Simulation summary

transition-state theory on rev-vdW-DF2//r²SCAN+rVV10 run on clean Si(001)-(2×1) apart from the reaction site, reaction SiH2* → SiH* + H* (decomposition of an adsorbed fragment; the group's H moves to a surface Si atom that is bonded to its site) bridging neighbouring atoms of two dimers in one row (Si and Si), 2.36 nm² cell (remark: r2SCAN+rVV10 missed its lab check on barriers; the reference surface relaxed to a lower form) finished: log10(k/s⁻¹) at 400 °C = 7.9, log10(k/s⁻¹) at 600 °C = 9.1, log10(k/s⁻¹) at 800 °C = 9.9, log10(k/s⁻¹) at 1000 °C = 10.4